1. HgO2Rb2 (I4/mmm), nitrogen atom occupying an oxygen lattice site (N_O), sublattice concentration 1/18: r2SCAN meta-GGA calculated E_gap (HOMO-LUMO) 0.000 eV
2. Tl2Pd3Se4 (Fmmm): DFT (PBEsol) calculated E_gap (HOMO-LUMO) 0.000 eV
3. In6GaAs7 (R3m), Ge substituting for As (site 4 of 7), 14.3% Ge: PBEsol+D3 calculated E_gap (HOMO-LUMO) 0.000 eV
4. As4In6NP (Pm): HSE06 hybrid DFT calculated E_gap (HOMO-LUMO) 0.000 eV
5. palmierite-type strontium orthovanadate, tin atom occupying a vanadium lattice site (Sn_V), 25% Sn doping: HSE06 hybrid DFT (remark: doubtful: the cell's symmetry or starting geometry may have kept it from a lower structure) calculated E_gap (HOMO-LUMO) 0.000 eV, maximum local spin moment 0.317 μ_B
6. W3MoS4Se2Te2 (P3m1), neutral Se-on-S antisite (site 3 of 4), 48-atom cell: HSE06+D3(BJ) calculated E_gap (HOMO-LUMO) 0.000 eV
7. antifluorite dimagnesium germanide, nickel atom occupying a magnesium lattice site (Ni_Mg), sublattice concentration 1/32: HSE06 hybrid DFT (remark: doubtful) calculated E_gap (HOMO-LUMO) 0.089 eV, net magnetic moment of the simulation cell (spin only) 2 μ_B
8. ordered CdS0.375Se0.625 (P3m1), bromine atom occupying a selenium lattice site (Br_Se) (site 2 of 5), sublattice concentration 1/15: HSE06 hybrid DFT calculated E_gap (HOMO-LUMO) 0.000 eV
9. As2In5NP2 (Cm): HSE06 hybrid DFT calculated E_gap (HOMO-LUMO) 0.124 eV
10. Sb2SeTe2 (P-1), Br substituting for Se (6-fold site), 1 in 6: r²SCAN+D4 calculated E_gap (HOMO-LUMO) 0.000 eV
11. Cu2InS4Tl (I-4): HSE06 hybrid DFT calculated E_gap (HOMO-LUMO) 0.547 eV
12. ordered HgSe0.5Te0.5 (P3m1), iodine atom occupying a tellurium lattice site (I_Te) (site 1 of 3), sublattice concentration 1/9: HSE06 hybrid DFT calculated E_gap (HOMO-LUMO) 0.000 eV
13. 4H-zinc monosulfide (P6_3mc), germanium atom occupying a sulfur lattice site (Ge_S) (site 1 of 2), sublattice concentration 1/16: B3PW91 calculated E_gap (HOMO-LUMO) 0.000 eV
14. CdHg4Mg2Te7 (Cm), arsenic atom occupying a tellurium lattice site (As_Te) (site 5 of 7), sublattice concentration 1/21: r2SCAN meta-GGA calculated E_gap (HOMO-LUMO) 0.000 eV
15. tetragonal PbTiO3 (P4mm), P substituting for Ti, 1 in 8: r2SCAN meta-GGA calculated E_gap (HOMO-LUMO) 0.000 eV
16. In8N3As5 (Pmm2), neutral In vacancy (site 2 of 5), 32-atom cell: HSE06 hybrid DFT (remark: doubtful: the moment doesn't fit the electron count, so bands are partly filled on this k-mesh) calculated E_gap (HOMO-LUMO) 0.000 eV, net magnetic moment of the simulation cell (spin only) 2 μ_B, maximum local spin moment 0.627 μ_B